hybrid DFT (HSE06) run on H6 Ni1 Sr1(112̄0) slab (space group R3̄m), 11.6 Å thin film finished: calculated band gap = 2.87 eV
DFT (r2SCAN) run on Ag3 Au1 Y2(110) slab (space group P4mm), 7.8 Å thin film finished: calculated band gap = 0.00 eV